Simulation summary

Calculations on a Zn atom (bonded to 4 O; 3.76 Å from the defect) at an O vacancy (charge +2; the missing O was bonded to 2 Ga and 1 Zn; nearest metals Ga at 2.7 Å, Ga at 3.2 Å, Ga at 3.3 Å, Zn at 3.4 Å and Ga at 3.5 Å) in amorphous Ga-Zn oxide (Ga:Zn = 1:1) with HSE06 on r2SCAN geometries (remark: such values missed their lab check; a learned potential made the glass; includes a lasting rearrangement of the glass) yield a zinc-67 quadrupolar coupling C_Q of 17.5 MHz. Calculations on the reaction Ge-Se + HBr → Ge-Br + H-Se of one molecule with one Ge-Se bond in amorphous GeSe2 (at one 2.36 Å bond picked as typical, with the attacked Ge bonded to 4 Se, and the leaving Se to 2 Ge at an angle of 102° to the bond) with PBE0-D3(BJ) on r2SCAN+rVV10 geometries (remark: not checked against measurements; a learned potential made the glass) yield a relative energy ΔE of the reactant complex (free gas + empty glass = 0) of 0.46 eV. Calculations on intact adsorbed aniline on bare α-Al2O3(1-102) (coverage 0.82 per nm²) with r2SCAN on r2SCAN+rVV10 geometries yield a change in vacuum level on adsorption (after minus before) of -0.77 eV. Calculations on the etch step (*N)Si(OH)3 + H2O(g) → *NH + Si(OH)4(g) (H2O breaking the last Si-N back bond, with a neighbouring group of the surface as the proton's relay; once the site has reacted with 2 H2O) on a-Si3N4 with 4.3 NH2/nm² and 4.3 NH/nm² (reaction site: Si, initial bonds to O: 1.62, 1.64 and 1.64 Å, to N: 1.75 Å, bond broken: 1.75 Å, cell area: 1.16 nm²) with RPBE//r2SCAN+rVV10 (remark: not checked against measurements; one patch of a glass that a learned potential made; one site of one small amorphous model; the surface is metastable, as it has a lower form) yield an energy of adsorption before reaction (negative = favourable) of -0.21 eV. With RPBE on r2SCAN geometries, we obtain for vacancy-assisted Cd migration in WC (P-6m2) (on the W sublattice, in a pair with one W vacancy) (remark: not checked against measurements) a solute–vacancy binding energy (positive = attractive) of 1.02 eV. Calculations on an In atom (bonded to 6 O; 3.05 Å from the defect) at an O vacancy with one H 3.6 Å away (charge -1; as H on metal; the missing O was bonded to 3 In and 1 Ga; the metals nearest to the vacant site are Zn at 1.5 Å, Ga at 1.6 Å, In at 2.5 Å, Zn at 2.8 Å and Zn at 3.5 Å) in amorphous In-Ga-Zn oxide (In:Ga:Zn = 3:1:2) with r2SCAN (remark: such values missed their lab check, which had only other elements; a learned potential made the glass; it may ionize in a larger cell; metals trap two of the electrons, and in HSE06 such forms are almost never as stable as charge +1) yield a ¹¹⁵In quadrupolar coupling constant C_Q of 262 MHz and a quadrupole asymmetry parameter η of 0.65. With G₀W₀@r2SCAN + r2SCAN+rVV10 relaxation energies, we obtain for Nb incorporated on the As sublattice in α-As2Te3 (C2/m) (4i Wyckoff site, 6 Te neighbours, mean distance 2.87 Å) (remark: spin-orbit coupling matters here, and is left out; less sure for a partly filled d or f shell; not converged with the cell's size; not checked against measurements) a charge-state transition level (+1/+2) referenced to the VBM of 0.44 eV. Calculations on the gas-phase ion-pair formation e⁻ + CoCp(NCMe) → CoCp⁻ + MeCN⁺ + e⁻ (NCMe: acetonitrile) with B2GP-PLYP-D3(BJ)//ωB97X-D3(BJ) (remark: not checked against measurements; a ground state's spin is unsure; spin-contaminated; a structure keeps a stray imaginary mode) yield a thermodynamic threshold (T = 0 K) of 12.21 eV.